Within r2SCAN meta-GGA, a complex of a substitutional nitrogen impurity at the phosphorus site and a phosphorus-on-indium antisite in zinc blende indium phosphide (charge 0, C3v symmetry) (remark: further local modes may be missing) is found to have an average N–In bond length (3 bonds of the defect N, 64-site supercell, single k-point) of 2.111 Å, an average distance between the defect P atom and 3 neighboring P atoms (64-site supercell, single k-point) of 2.281 Å and a total spin moment m_spin of 0 Bohr magnetons.

Within B2GP-PLYP-D3(BJ)//ωB97X-D3(BJ), the gas-phase dissociative ionization e⁻ + Y(allyl)3 → Y(allyl)2⁺ + allyl + 2 e⁻ (remark: not checked against measurements) is found to have an E_th (thermochemical, 0 K) of 8.28 eV.

Within r2SCAN+rVV10, one V adatom on Si(111):F (one F on each surface Si) (remark: this method missed its lab check on barriers; may depend on the cell and k-mesh; assumes that the spin changes freely along the path; an idealized termination) is found to have a surface migration energy by the hopping mechanism, easiest direction of 0.148 eV.

the reaction cyclo[CH₂CH₂CH₂CHCH]* → cyclo[CH₂CH₂CHCHCH]* + H* on Ni/Si-terminated NiSi(010) (axes b < a < c) was studied in harmonic transition-state theory on RPBE//rev-vdW-DF2 (remark: the saddle has no imaginary mode on a rigid slab; the barrier may be too low, as DFT didn't follow the whole path), where its 200 °C forward rate constant, log10(k/s⁻¹) equals -0.6, its 300 °C forward rate constant, log10(k/s⁻¹) equals 1.6, its 400 °C forward rate constant, log10(k/s⁻¹) equals 3.1, its log10 of the reverse rate coefficient in s⁻¹ per surface site at 300 °C, for unit coverages of the reacting species equals 4.9 and its reactive sticking coefficient at 300 °C (log10) equals -9.8.

A complex of a substitutional antimony impurity at the tin site and a substitutional zinc impurity at the tin site in rutile tin dioxide (charge 0, spin 1/2, about Cs symmetry, nucleus: Sn with 6 O at 2.00 to 2.13 Å, 2.13 Å from the atom with the most spin) was studied in PBEsol on HSE06 geometries, where its spin density integrated over the atom's Voronoi cell equals -0.005 electrons.

Within PBEsol ΔSCF on r2SCAN+rVV10 geometries, a C atom (in C5H7O2; bonded to O and 2 C; one of 2 alike) of reacted acetylacetone (enol) (split into C5H7O2 (on Hf) and H (on O)) on HfO₂(1̄11) (monoclinic, hydroxylated, 2.3 terminal OH + 2.3 bridging OH + 2.3 H₂O per nm²) (coverage 0.76 per nm²) (remark: not checked against measurements; other products may be lower) is found to have a C 1s XPS binding-energy shift w.r.t. C bonded to O and 2 C in gas-phase 2,4-pentanedione (Hacac), bond lengths C-O 1.25 Å and C-C 1.43 to 1.50 Å of -1.07 eV.

Within r2SCAN meta-GGA, Mg+Hf co-substituted rocksalt AlN (cation-site fractions: 25% Mg, 25% Hf) (stress-free, one quasi-random Al24Mg12Hf12N48 cell) (remark: the same calculation in r2SCAN+rVV10 missed its lab check) is found to have an energy referenced to the wurtzite polymorph of 135.1 meV per formula unit.

Sb on Si's site near the interface of SiO2 on Si0.75Ge0.25(001) strained to Si (1.7 Å into the amorphous SiO2 from interface 1, at a site bonded to 4 O, Fermi level at the VBM of Si0.75Ge0.25, against rhombohedral Sb and Si) was studied in HSE06 hybrid DFT (remark: one site in one model; not checked against measurements), where its defect formation energy E_f for q = -1 equals 5.81 eV.

Within r2SCAN-D4/SMD//B3LYP-D4 with 12 explicit outer waters, the aqueous equilibrium [TaO(C6H4O2)(OH)2(H2O)]⁻ ⇌ [TaO(C6H4O2)(OH)3]²⁻ + H⁺ (ligand, in any protonation state: catecholate) (remark: the same calculation in ωB97M-V/SMD missed its lab check; the method's mean absolute error on like measurements is 2.6 log units) is found to have a −log₁₀ K_a (T = 25 °C) of 6.0.

Within LAK on r2SCAN geometries, a Zn atom (neighbours O at 2.00, 2.03, 2.13, 2.18 and 2.23 Å; nearest metal Zn at 2.59 Å; 1.83 Å from the defect) at an O vacancy with one H 2.7 Å away (charge 0; as H on metal; the missing O was bonded to 1 In and 3 Zn; the metals nearest to the vacant site are Zn at 1.8 Å, Zn at 1.9 Å, Zn at 1.9 Å, In at 2.6 Å and In at 2.9 Å) in amorphous indium zinc oxide with an atomic In:Zn ratio of 1:2 (remark: a learned potential made the glass; it may ionize in a larger cell; this form is never the stable one in HSE06) is found to have an integrated s spin density within the atom's PAW sphere of 0.005 electrons, an on-site p spin magnetisation within the PAW radius of 0.009 electrons and a d spin density integrated over the atom's PAW sphere of 0.014 electrons.

Technetium at a substitutional site in diamond (carbon) (charge +1, spin 1, about Td symmetry, nucleus: C with 4 C at 1.52 to 1.54 Å, 5.06 Å from the atom with the most spin, mean of 12 alike) was studied in r2SCAN on HSE06 geometries (remark: in a test radical the isotropic part was over 25% off the all-electron value), where its ¹³C Fermi contact term a equals 0.82 MHz and its dipolar ¹³C hyperfine coupling constant T (A∥ = a_iso + 2T) equals 0.19 MHz.

Within rev-vdW-DF2, cyclo[CH₂CH₂CH₂CH₂CH₂]* + * → cyclo[CH₂CH₂CH₂CH₂CH]* + H* on Si/Ti-terminated TiSi₂(131) in the C54 structure, Miller indices referred to axes with a < b < c (remark: not checked against measurements) is found to have an energy change of the surface reaction, each species adsorbed on its own of 0.12 eV.

Ga on Zr's site next to Ga on Zr's site in monoclinic ZrO2 (P21/c) (charge -1, spin 1/2, about C1 symmetry, nucleus: O with 4 Zr at 2.15 to 2.29 Å, 2.85 Å from the atom with the most spin) was studied in DD-PBE0 on HSE06 geometries (remark: this charge is never the stable one), where its isotropic ¹⁷O HFCC equals -3.10 MHz, its axial component of the ¹⁷O hyperfine tensor, (A∥ − A_iso)/2 equals -2.93 MHz, its ¹⁷O quadrupole coupling constant equals 0.66 MHz and its spin density integrated over the atom's Voronoi cell equals 0.014 electrons.

Within r2SCAN+rVV10, single Br atom on free-standing 1L h-BN with a four-atom vacancy of one B plus its three first neighbours (remark: bonds of the sheet break open) is found to have a ΔZPE of the barrier for passing through the sheet, from the landing site of 0.01 eV.

An ordered substitutional alloy with Rh occupying 1/16 of the Ru sites in ruthenium (Ru) (P6₃/mmc, hexagonal) (neutral Ru15Rh cell of symmetry P-6m2, in tension along [0001], other stresses relaxed) was studied in RPBE, where its true stress in tension at 1% strain equals 5.06 GPa, its true stress in tension at 2.5% strain equals 12.1 GPa, its true stress in tension at 5% strain equals 22.7 GPa, its true stress in tension at 7.5% strain equals 31.6 GPa, its true stress in tension at 8.8% strain equals 34.6 GPa and its true stress in tension at 10% strain equals 36.0 GPa.

Fe on Mo's site in MoN (Pnma) (rich limits set by the pure elements or spontaneous vacancies, ignoring other compounds) was studied in optB86b-vdW on r2SCAN geometries (remark: not checked against measurements; the perfect host can distort, which makes this less sure), where its Fe impurity formation energy in the Mo-rich limit, referenced to bulk Fe equals 1.17 eV and its Fe impurity formation energy in the N-rich limit, referenced to bulk Fe equals 0.09 eV.

Within RPBE, the interfacial boron interstitial in coincidence-matched CoSi₂(111)/Ti(0001) with the CoSi₂ slab terminated by Si (one solute atom per 0.86 nm², matched at 7:12 surface cells, rotated by 10.9°, Ti strained by -2.2% and -2.2%) (remark: the same calculation in r2SCAN missed its lab check; an idealized interface, with no sites tried inside the Ti; the partner has distorted; it's nearly two separate defects in one place; the fracture surfaces are metastable; the interface was relaxed in a higher electronic state; on the faces it's nearly two separate defects; the conductor would break within itself first) is found to have a Rice-Wang strengthening energy per solute atom (positive = strengthening, negative = embrittling), solute remaining on the CoSi₂ surface of 1.09 eV.

the aqueous cleavage of the Ga-N bond of Ga(OH)2(H2O)-NHGa(OH)2(H2O) (a cluster model of GaN) by NH2OH (by its O) (3 further explicit waters, etchant at 1 mol/L, a path on which the metal first binds the new group) was studied in ωB97M-V/SMD//B3LYP-D4 (remark: this method missed its lab check; includes the metal's uptake of water; the metal may hold too few waters; forms with a further bridge, which can be much lower, were left out), where its activation free energy from the separated reactants to the first transition state (Ga–O bond formation) at 25 °C equals 18.1 kJ mol⁻¹.

Li on Ga's site next to P on N's site in wurtzite GaN (P63mc) (charge +1, spin 1/2, about C1 symmetry) was studied in r2SCAN on HSE06 geometries (remark: this charge is never the stable one), where its net spin magnetization summed over all Ga sites equals 0.12 electrons, its net spin magnetization summed over all Li sites equals 0.02 electrons, its net spin magnetization summed over all N sites equals 0.43 electrons and its net spin magnetization summed over all P sites equals 0.44 electrons.

A C atom (in C2H7O3Ti; bonded to 3 H and O; one of 2 alike) of the adsorbed product of the step O-Ti(OMe)3* + H2O → O-Ti(OH)(OMe)2* + MeOH (earlier: Ti(OMe)4 monomer binds at O-H and loses OMe as MeOH) on hydroxylated (001) face of anatase-phase TiO₂ bearing 4.7 terminal OH groups per square nanometer (coverage 0.78 per nm²) was studied in PBEsol ΔSCF on r2SCAN+rVV10 geometries (remark: its lab check passed, but had no case like this; the real surface's full reconstruction is left out; the product may have lower forms), where its E_B(C 1s) (adsorbate-free surface E_vac = 0, calibrated to one experimental line) equals 291.53 eV.

A C atom (in CH3O; bonded to 3 H and O) of the adsorbed product of the step MeOH → OMe* + H* (MeOH dissociates at a bond to H) on bare InAs(110) (coverage 0.64 per nm²) was studied in r2SCAN on r2SCAN+rVV10 geometries (remark: the product may have lower forms), where its ground-state Bader charge of C equals 0.61 e, its net Bader charge of the core-ionized carbon atom, core-hole charge included equals -0.55 e and its ΔN_Bader of the adsorbate (core-hole state minus ground state, overestimates charge transfer) equals 0.20.

the reaction MoF6(g) + 7 Si2Cl6(g) → MoSi2(s) + 21/2 SiCl4(g) + 3/2 SiF4(g) was studied in RPBE//rev-vdW-DF2 (remark: this method missed its lab check, putting depositions too far uphill), where its electronic contribution to the reaction energy equals -8.00 eV, its thermodynamic driving force as ΔG of reaction at 200 °C, each gas at 1 bar equals -10.11 eV, its thermodynamic driving force as ΔG of reaction at 300 °C, each gas at 1 bar equals -10.50 eV and its thermodynamic driving force as ΔG of reaction at 400 °C, each gas at 1 bar equals -10.87 eV.

A complex of a substitutional fluorine impurity at the oxygen site and a substitutional lithium impurity at the magnesium site in periclase (magnesium oxide) (charge 0, atom: O with 1 Li at 2.00 Å and 5 Mg at 2.04 to 2.08 Å, 2.0 Å from the defect) was studied in r2SCAN ΔSCF (remark: such values missed their lab check), where its O 1s core-level shift relative to the perfect crystal equals -0.33 eV, its initial-state contribution to the O 1s core-level shift relative to the perfect crystal equals -0.37 eV and its final-state contribution to the O 1s core-level shift relative to the perfect crystal equals 0.04 eV.

A Zn atom (bonded to 3 O at 1.87 to 1.99 Å) in amorphous In-Ga-Zn oxide (In:Ga:Zn = 1:1:2) (defect-free, quenched sample 7) was studied in r2SCAN with semicore states (remark: such values missed their lab check; a learned potential made the glass), where its ⁶⁷Zn quadrupole coupling constant (C_Q) equals 51.6 MHz.

The 12 non-hydroxyl O atoms (those within 4 Å of the defect) at interstitial H (charge -1; as a hydroxyl; nearest metals Zn at 2.4 Å, Zn at 2.6 Å, Zn at 2.7 Å, Zn at 2.7 Å and Zn at 2.7 Å) in amorphous Ga-Zn oxide (Ga:Zn = 1:5) was studied in r2SCAN meta-GGA (remark: not checked against measurements; a learned potential made the glass; metals trap two of the electrons, and in HSE06 such forms are almost never as stable as charge +1; includes a lasting rearrangement of the glass; without the cell's charged background, about 0.2 eV higher per unit of positive charge), where its average initial-state O 1s core-level binding energy shift relative to the same atoms in the defect-free structure equals -0.13 eV.

Indium diffusing by the vacancy mechanism in cubic nickel monoaluminide (NiAl) (Pm3̄m, cubic) (starting from In on Ni's site and a vacancy of Ni, whose lowest pair has In moved to Al's site, rich limits set by the pure elements or spontaneous vacancies, ignoring other compounds) was studied in optB86b-vdW on r2SCAN geometries (remark: the same calculation in r2SCAN missed its lab check; an upper bound; diffusion in real samples may be far faster), where its Q with thermal equilibrium vacancies (Ni-rich limit) equals 3.19 eV and its Q with thermal equilibrium vacancies (Al-rich limit) equals 2.13 eV.

Carbon hopping between interstitial positions in hexagonal Ta₅N₆ (P6₃/mcm, hexagonal) (at rest C takes a site of N and pushes that atom out, at the highest saddle for diffusion within the (001) plane, C next to 2 N and 3 Ta) was studied in r2SCAN meta-GGA (remark: the real crystal is probably full of vacancies, unlike this ideal one), where its nearest C–N separation equals 1.75 Å, its nearest C–Ta separation equals 1.93 Å, its distance from C to the nearest ideal N lattice site equals 1.37 Å and its C jump distance equals 2.66 Å.

SiH₃N(CH₃)₂* on NbSi₂(101̄2) (Si-terminated) with 5.2 I per nm² pre-adsorbed (1.53 nm² cell) was studied in RPBE//rev-vdW-DF2 (remark: the same calculation in rev-vdW-DF2 missed its lab check on clean surfaces; an adsorbed state may be short-lived), where its adsorption energy, with more negative values meaning stronger binding equals 0.96 eV.

Within RPBE + harmonic transition-state theory on rescaled r2SCAN geometries and vibrations, boron hopping between interstitial positions in hexagonal tantalum disilicide (TaSi₂) (P6₂22, hexagonal) (in the fastest direction, within the (001) plane) (remark: not checked against measurements; most of the impurity would be trapped at vacancies, so a measured diffusivity would be lower) is found to have a log10 diffusivity (m²/s, T = 100 °C) of -30.2, a log10 diffusivity (m²/s, T = 400 °C) of -19.3, a log10 diffusivity (m²/s, T = 800 °C) of -14.2, a diffusion E_a (local Arrhenius slope, 400 °C) of 1.82 eV and a log10 of the diffusion pre-exponential factor D_0 (m²/s) at 400 °C of -5.6.

The reaction O-AlMeCl* + N2O → O-AlCl(OMe)* + N2 (oxidant's insertion; following O-H* + AlMe2Cl → O-AlMeCl* + CH4; the grafted Al is bonded to one O and two OH of the surface) on hydroxylated α-Al2O3(0001), with 15.3 bridging OH per nm² (1.37 nm² cell) was studied in rev-vdW-DF2//r2SCAN+rVV10 (remark: not checked against measurements), where its energy of adsorption of the unreacted species (exothermic taken as negative) equals -0.32 eV, its final-state energy with the by-product desorbed, referenced to the isolated reactants equals -3.31 eV, its reaction energy from isolated reactants to adsorbed products (before desorption) equals -3.47 eV and its desorption energy of the gas-phase product equals 0.16 eV.

Within HSE06 on r2SCAN geometries, an In atom (neighbours O at 2.13, 2.15, 2.17 and 2.32 Å; H at 2.22 Å; nearest metal Zn at 2.79 Å; 2.15 Å from the defect) with the most spin in its sphere at an O vacancy holding one H (charge 0; as H on metal; the missing O was bonded to 2 In and 1 Zn; nearest metals Zn at 2.0 Å, In at 2.1 Å, In at 2.6 Å, Zn at 2.8 Å and Zn at 3.0 Å) in amorphous indium zinc oxide with an atomic In:Zn ratio of 1:5 (remark: a learned potential made the glass; it may ionize in a larger cell; this form is never the stable one in HSE06) is found to have an integrated s spin density within the atom's PAW sphere of 0.097 electrons, an on-site p spin magnetisation within the PAW radius of 0.064 electrons and a d spin density integrated over the atom's PAW sphere of 0.009 electrons.

Within RPBE//rev-vdW-DF2, the SiCl₂SiCl₃–Cl bond-breaking step Si₂Cl₆* → SiCl₂SiCl₃* + Cl* on Si-terminated CoSi₂(111) with 5.4 CH₂CHCH₂ nm⁻² preadsorbed (1.12 nm² cell) (remark: the surface itself rearranges; the barrier may be too high, as the path starts above the reactants' lowest state; the layer rearranges into a higher form than its reference, and a lower one may exist; the barrier may be too low, as DFT didn't follow the whole path; the reactant is unbound in this method, so this means little) is found to have a forward barrier E_a,fwd, referenced to the adsorbed reactant of 1.65 eV.